Calculated properties

According to GGA-PBEsol, the beryllium cadmium zinc selenide BeCdZn2Se4 [R3m] (remark: doubtful) has a mean electronic relative permittivity of 7.235 and a long-wavelength refractive index (mean over directions) of 2.690.
At the r²SCAN+D3(BJ)-ATM level, fergusonite LaNbO4 [C2/c] (-2% biaxial strain in the (010) plane) shows a mean electronic relative permittivity of 4.454 and a long-wavelength refractive index (mean over directions) of 2.111. Experimentally, unstrained LaNbO4 (C2/c) has a refractive index of 2.105 (at 589 nm, middle principal value).
According to GGA-PBEsol, Ca2MgPAs [Cmc21] has a mean electronic relative permittivity of 8.764 and a long-wavelength refractive index (mean over directions) of 2.961.
According to r²SCAN, Pb2Rb2STe2 [C2/m] has a mean electronic relative permittivity of 6.191 and a long-wavelength refractive index (mean over directions) of 2.488.
According to GGA-PBEsol, Ge2N2O [Cmc21] has a mean electronic relative permittivity of 4.159 and a long-wavelength refractive index (mean over directions) of 2.039. As measured, Ge2N2O (phase not stated) has a refractive index of 1.8 (film, GeO2 layer nitrided by long ammonia anneal).
According to DFT-LDA, the strontium palladium hydride SrPdH6 [R-3m] (-2.25% uniaxial deformation along [0001]) has a mean electronic relative permittivity of 5.730, a long-wavelength refractive index (mean over directions) of 2.394 and a birefringence (extraordinary less ordinary index) of 0.106.
According to r²SCAN+D3(BJ), HgAcO6I [P312] (+1.5% equibiaxial strain in (0001)) has a mean electronic relative permittivity of 3.887, a long-wavelength refractive index (mean over directions) of 1.972 and a birefringence (extraordinary less ordinary index) of -0.171.
At the r²SCAN level, AlAgGeSeS3 [P1] shows a mean electronic relative permittivity of 5.947 and a long-wavelength refractive index (mean over directions) of 2.439.
According to r²SCAN, SrBa3H4N4 [Imm2] has a mean electronic relative permittivity of 4.229 and a long-wavelength refractive index (mean over directions) of 2.056.
At the GGA-PBEsol level, the magnesium zinc sulfide MgZn3S4 [P-43m] (keeping the Zn3CdS4 lattice) shows a mean electronic relative permittivity of 5.564, a long-wavelength refractive index (mean over directions) of 2.359 and a birefringence (extraordinary less ordinary index) of 0.000.
At the GGA-PBEsol level, Na2MgZnB2N4 [C222] shows a mean electronic relative permittivity of 3.464 and a long-wavelength refractive index (mean over directions) of 1.861.
At the HLE16 level, LaAsO3 [R3m] shows a mean electronic relative permittivity of 3.642, a long-wavelength refractive index (mean over directions) of 1.909 and a birefringence (extraordinary less ordinary index) of -0.189.